Computed values

formula & symmetry & case & theory & remark & result \\
\hline
RhCo$_3$ & Pm-3m, #221 & - & DFT (PBEsol) & - & density of states N(E) averaged over approximately E$_F$ ± 0.4 eV 1.375 states/eV per atom; spin polarization P close to the Fermi level -32.63 %; largest on-site spin moment 1.690 Bohr magnetons \\
MgCd$_2$HgS$_4$ & I-42m, #121 & Br replacing S, sublattice concentration 1/16 & r2SCAN+D3(BJ)-ATM & doubtful: it includes the strain energy of another functional's geometry & ΔE$_{sub}$ 0.8 eV \\
Zr2PtGe & P21/m & (100) surface, 10.2 Å film & DFT (PBEsol) & - & work function Φ 3.9 eV \\
Li$_2$BF$_5$ & Fddd, #70 & Ge replacing B, sublattice concentration 1/4 & DFT (PBEsol) & - & computed max. energy gap near E$_F$ 4.239 eV; computed HOMO-LUMO energy gap ΔE$_{HL}$ 0.994 eV \\
Ta$_3$Al$_2$C & P4$_1$32, #213 & Sc replacing Ta, sublattice concentration 1/12 & MS-B86bl & - & ΔE$_{sub}$ 0.2 eV \\
GaAl4P4As & Imm2 & (010) surface, 9.7 Å film & PET-OMat-S (machine-learned potential) & - & surface energy 0.9 J m⁻² \\
HfTi$_2$Te$_6$ & P-31m, #162 & nanosheet, N = 4 layers & rVV10 & - & work function Φ 5.0 eV \\
TiPd$_2$Sn & I4/mmm, #139 & (100) facet, 6.4 Å slab & r2SCAN meta-GGA & - & work function Φ 4.4 eV \\
Ti$_4$NiZn & P4/mmm, #123 & (110) facet, 4.2 Å slab & r2SCAN meta-GGA & - & surface energy 2.0 J m⁻² \\
tetragonal CsRbTeCl₄Br₂ & I-4m2 & - & HSE06 hybrid DFT & - & crystal density 3.412 g/cm³; mean NN distance 2.861 Å; mean bond length at the Cs site for 12-fold coordination 3.822 Å; mean bond length at the Rb site for 12-fold coordination 3.822 Å \\
HfTi$_5$N$_5$ & C2/m, #12 & Zr replacing Ti (site 1 of 3), 20% Zr substitution & OFR2 & - & density of states N(E) averaged over approximately E$_F$ ± 0.4 eV 0.437 states/eV per atom \\
Ag$_{12}$Ga$_3$Sn & P4/mmm, #123 & Li replacing Ga (site 2 of 2), sublattice concentration 1/6 & r2SCAN+SOC & doubtful: it includes the strain energy of another functional's geometry & ΔE$_{sub}$ -0.7 eV \\